At the r²SCAN+rVV10 level, the reaction [S]* + Ta(NMe2)5 → NMe2* + [S]Ta(NMe2)4 (Ta(NMe2)5 = pentakis(dimethylamido)tantalum) at a full inhibitor layer of butanethiol (bound by BuSH → C4H9* + S* + ½ H2; 2.7 per nm²) on clean W(110) (1.48 nm² cell) shows a Bader charge of the reacting W atom at the transition state of 0.38 e, a Bader charge of the reacting S atom at the transition state of -0.93 e, a Bader charge of the reacting Ta atom at the transition state of 2.55 e and a Bader charge of the reacting N atom at the transition state of -1.16 e.